Q: What does r²SCAN give for tetragonal LaFeAsO (T = 600 K)?
A: The percentage ratio of third-order to harmonic forces under classical thermal sampling is 24, the percentage contribution of four-phonon processes to the scattering of heat-carrying phonons is 21 and the Wigner coherence term as a percentage of total κ<sub>L</sub> is 2.

Q: What does r²SCAN give for barium magnesium oxide (BaMgO<sub>2</sub>) (P3<sub>1</sub>21, no. 152) (remark: without LO-TO splitting)?
A: The highest Γ-point phonon frequency is 637 cm⁻¹.

Q: What does r2SCAN + SOC give for calcium gold phosphide (CaAuP) (P6<sub>3</sub>/mmc, no. 194) (remark: The undoped crystal's own electrons and holes change the coefficient by 10 μV/K or more up to 10²⁰ per cm³ at 300 K, up to 10²⁰ at 600 K and up to 10²⁰ at 900 K, and the second set's often at heavier doping and lower temperature too. Those values, of which some even have their sign reversed, hang on the overlap, and on giving electrons and holes the same relaxation time. r2SCAN can close a real gap)?
A: The conductivity-to-relaxation-time ratio (undoped, a direction, 300 K) is 34 ×10¹⁸ per Ω m s, the conductivity-to-relaxation-time ratio (undoped, a direction, 600 K) is 37 ×10¹⁸ per Ω m s, the conductivity-to-relaxation-time ratio (undoped, a direction, 900 K) is 42 ×10¹⁸ per Ω m s, the undoped electrical conductivity over relaxation time along the c axis at room temperature is 3.8 ×10¹⁸ per Ω m s, the undoped electrical conductivity over relaxation time along the c axis at 600 K is 6.4 ×10¹⁸ per Ω m s and the undoped electrical conductivity over relaxation time along the c axis at 900 K is 9.4 ×10¹⁸ per Ω m s.

Q: What does r²SCAN give for La2O2S (P63/mmc) (at 300 K)?
A: The grain-interior phonon thermal conductivity parallel to a at 100 nm grain size is 6.8 W m⁻¹ K⁻¹, the intragranular κ<sub>lat</sub> along the b axis (grain size 100 nm) is 6.8 W m⁻¹ K⁻¹ and the c-axis κ<sub>ph</sub> within one 100 nm crystallite is 3.7 W m⁻¹ K⁻¹.